Computed values

[r²SCAN+U] VIn6Fe3Zn2O18 in P-62m, hexagonal: largest atomic magnetic moment = 3.84 μ_B, saturation magnetic polarisation J_s = 0.00 T, lowest energy among non-FM spin configurations, referenced to FM = -184 meV per magnetic atom